First-principles data

Calculations on osmium technetium nitride (OsTc₇N₄) (R3m) with r2SCAN meta-GGA yield an attenuation length at a wavelength of 30.4 nm from time-dependent DFT of 21.6 nm, an attenuation length at a wavelength of 58.4 nm from time-dependent DFT of 4.2 nm, a reflectivity at 30.4 nm (TDDFT) of 0.43 % and a reflectivity at 58.4 nm (TDDFT) of 32.1 %.

With r2SCAN meta-GGA, we obtain for lithium aluminum silicide (LiAl₃Si₆) (Pmma) an attenuation length at a wavelength of 30.4 nm from time-dependent DFT of 322.8 nm, an attenuation length at a wavelength of 58.4 nm from time-dependent DFT of 125.3 nm, a reflectivity at 30.4 nm (TDDFT) of 0.14 % and a reflectivity at 58.4 nm (TDDFT) of 4.1 %.

With r2SCAN meta-GGA, we obtain for V5S8 (C2/m) an attenuation length at a wavelength of 30.4 nm from time-dependent DFT of 68.0 nm, an attenuation length at a wavelength of 58.4 nm from time-dependent DFT of 9.3 nm, a reflectivity at 30.4 nm (TDDFT) of 0.12 % and a reflectivity at 58.4 nm (TDDFT) of 27.8 %.

Calculations on lithium aluminum sulfide (LiAl₅S₈) (Pmma) with r2SCAN meta-GGA yield an attenuation length at a wavelength of 30.4 nm from time-dependent DFT of 344.4 nm, an attenuation length at a wavelength of 58.4 nm from time-dependent DFT of 19.8 nm, a reflectivity at 30.4 nm (TDDFT) of 0.28 % and a reflectivity at 58.4 nm (TDDFT) of 12.5 %.